Computed values

r2SCAN gives Ba2CoZnN (P4/mmm) a volume of 23.7 Å³ per atom.
HSE06 gives triclinic Ag2HgGeTeSSe2 (#1) a volume of 27.2 Å³ per atom.
PET-OMat-S (machine-learned potential) predicts that IrSnTe (P21/c) (-4.5% biaxial strain in the (001) plane) has a volume of 21.9 Å³ per atom.
PET-OMat-S (machine-learned potential) gives trigonal Ga3AsN2 (#156) a volume of 15.2 Å³ per atom.
HSEsol predicts that orthorhombic K3BiSe4 (#65) has a volume of 30.3 Å³ per atom.
PBEsol gives monoclinic Ag2Al2Se3Te (#5) ((001) plane strained biaxially by -3%) a volume of 24.7 Å³ per atom.
r2SCAN-L predicts that ScTaTi2P2 (I4mm) has a volume of 15.6 Å³ per atom.
HSE06 gives tetragonal CuAgB2S4 (#82) ((100) plane strained biaxially by -1.2%) a volume of 15.0 Å³ per atom.
MACE-MPA-0 (machine-learned potential) predicts that monoclinic Ca2FeCo3Si2P2 (#5) has a volume of 14.7 Å³ per atom.
HSE12s gives monoclinic Mg4Pt3AuGa2 (#5) ((001) plane strained biaxially by +1%) a volume of 18.0 Å³ per atom.
PBEsol gives Cd2Hg2ZnTe5 (R3m) a volume of 33.0 Å³ per atom.
r2SCAN gives orthorhombic In2STe2 (#44) a volume of 34.0 Å³ per atom.
r2SCAN gives tetragonal Mo2RhNi (#123) a volume of 13.8 Å³ per atom.
WC gives tetragonal ScCoNiB2 (#119) a volume of 9.9 Å³ per atom.
HSE06 predicts that monoclinic Ba3CuAg2O6 (#12) has a volume of 16.2 Å³ per atom.
HSE06 predicts that SrMn2Cl6 (P-31m) has a volume of 26.2 Å³ per atom.